{"compound": "Pb15TiO17", "space_group": "Pmm2", "method": "r²SCAN", "magnetic moment [Bohr magnetons per atom]": 0.00}